Simulation summary

InGaZnO4 (amorphous), O atom (of a hydroxyl; neighbours Ga at 1.89 Å (which has 4 O), Zn at 2.03 Å (4 O); H at 0.984 Å; 0.98 Å from the defect) at interstitial H (charge +1; as a hydroxyl; nearest metals Ga at 2.3 Å, Ga at 2.4 Å, Zn at 2.6 Å, Zn at 2.6 Å and Ga at 2.9 Å) / LAK ΔSCF on r2SCAN geometries (remark: a learned potential made the glass; without the cell's charged background, about 0.2 eV higher per unit of positive charge) / core-electron binding energy shift ΔCEBE of O 1s from the O mean in the defect-free film: 1.60 eV